{"formula": "cassiterite (SnO2)", "case": "biaxial ε_∥ = -1%, (001) plane", "xc": "GGA-PBE", "strain normal to the (001) plane [%]": 0.701}
{"formula": "stannite-type Cu2ZnSnSe4", "case": "biaxial ε_∥ = +1.6%, (001) plane", "xc": "GGA-PBEsol", "strain normal to the (001) plane [%]": -2.077}